1. hydroxylated (111) surface of bixbyite-type In₂O₃, bearing 3.4 bridging OH groups per square nanometre, reaction O-H* + SnCl4 → O-SnCl3* + HCl (first ligand exchange), 1.78 nm² cell: HSE06-D3(BJ)//r2SCAN+rVV10 (remark: r2SCAN+rVV10 missed its lab check on barriers; a lower path may exist) barrier height referenced to the adsorbed state 1.36 eV, transition state energy with respect to the isolated reactants -0.69 eV, reverse barrier from the adsorbed products 0.37 eV, energetic span δE, max(Ej − Ei) with state j after state i, desorption included 1.46 eV
2. α-cristobalite SiO2(101) with 4.9 single silanols per nm², reaction O-Ta(NMe2)4* + H2O + H2O → O-Ta(NMe2)3(OH)* + HNMe2 + H2O (co-reactant's ligand exchange; following O-H* + Ta(NMe2)5 → O-Ta(NMe2)4* + HNMe2; the grafted Ta is bonded to one O of the surface), 1.63 nm² cell: r2SCAN+rVV10 (remark: this method missed its lab check on barriers; a barrierless path may exist) E_act (adsorbed reactants → TS) 0.14 eV, ETS relative to the separated reactants -1.12 eV, reverse barrier from the adsorbed products 0.76 eV, overall barrier height including desorption, max(Ej − Ei) over all states i and later states j 1.46 eV
3. otherwise clean GaSb(110), reaction C2H5* + H* → C2H6(g) (recombinative desorption) at two bonded surface atoms (Ga-C2H5 and Sb-H), 1.58 nm² cell: r2SCAN+rVV10 (remark: this method missed its lab check on barriers) Ea 1.26 eV, reverse barrier from the adsorbed products 1.84 eV
4. otherwise H-covered AlN(0001), reaction C2H5* → H* + C2H4(g) (β-hydride elimination; the group's β H atom goes to a surface Al atom that is two bonds from its site) at two neighbouring top atoms (Al-C2H5 and Al-H), H on three top atoms in four, 1.00 nm² cell: RPBE//r2SCAN+rVV10 (remark: not checked against measurements) Ea 0.92 eV, reverse barrier from the adsorbed products 0.01 eV, energetic span δE, max(Ej − Ei) with state j after state i, desorption included 1.22 eV
5. Si(100)-(2×1):F with one F per dimer atom, etch step (*Si)2(*SiF)SiF + CF3(g) → (*Si)(*SiF)SiF(CF3) + *Si• (CF3• breaking the Si-Si back bond), 1.18 nm² cell: RPBE//r2SCAN+rVV10 (remark: r2SCAN+rVV10 missed its lab check on barriers; a lower path may exist; for an etchant aimed at that atom, though a free one may go elsewhere; semilocal DFT tends to lower or remove radicals' barriers) E_act (adsorbed reactants → TS) 0.71 eV, barrier height relative to the separated reactants 0.96 eV, back-reaction barrier 0.90 eV, overall activation barrier ΔE‡ (largest uphill difference between any state and a subsequent one) 0.96 eV
6. β-Si₃N₄ (0001) surface with NH₂ and NH densities of 6.0 and 6.0 nm⁻², respectively, reaction Co(CO)3(NO) → Co(CO)2(NO)* + CO (neutral ligand's displacement), 1.50 nm² cell: RPBE//r2SCAN+rVV10 (remark: not checked against measurements; a higher saddle may lie on the way) barrier height referenced to the adsorbed state 1.31 eV, transition state energy with respect to the isolated reactants 1.56 eV, reverse barrier from the adsorbed products 0.53 eV, energetic span δE, max(Ej − Ei) with state j after state i, desorption included 1.56 eV
7. clean GaN(10-10), reaction AsH3(g) → AsH2* + H* (dissociative adsorption; AsH2 goes to the Ga atom and H to the N atom) at two top atoms that face each other across a trough (bare Ga and bare N), 1.32 nm² cell: r2SCAN+rVV10 (remark: this method missed its lab check on barriers) barrier height referenced to the adsorbed state 0.24 eV, transition state energy with respect to the isolated reactants -0.63 eV, reverse barrier height Eb,rev 1.38 eV
8. Ge(111), with one Cl on each top Ge atom, etch step F(g) → F (on the site's own Ge), with none of the surface's bonds parted (the first reaction of F• near the Ge-Ge back bond of (*Ge)3GeCl), 1.25 nm² cell: RPBE//r2SCAN+rVV10 (remark: r2SCAN+rVV10 missed its lab check on barriers; a barrierless path may exist; a state is metallic, and so sensitive to the k-mesh; another bond may react more easily; semilocal DFT tends to lower or remove radicals' barriers; the etchant has already bound at the start; the saddle may be that of another motion) energy barrier measured from the path's initial state 0.09 eV, barrier height relative to the separated reactants -2.21 eV